Calculations on a 180° domain wall on the (010) plane of Pca2_1 ZrO2 (wall preserving the tetragonal pattern and polar-layer alignment, Δa/a = 0% and Δb/b = -1.5% at right angles to the polar axis) with r2SCAN (remark: not checked against measurements) yield a wall energy of 339.8 mJ/m², a barrier for the whole wall to move one step (with oxygen staying in its cation tetrahedron) of 12.3 mJ/m² and a change in polarization across the wall (with oxygen staying in its cation tetrahedron) of 109.1 μC/cm².
Calculations on a 180° domain wall on the (110) plane of Pca2_1 HfO2 (a twin that exchanges a and b, by the operation (b,-a,-c)) with LDA on r²SCAN+rVV10 geometries (remark: not checked against measurements; the cell's two walls differ) yield a wall energy of 571.9 mJ/m² and a barrier for the whole wall to move one step (with oxygen staying in its cation tetrahedron) of 126.1 mJ/m².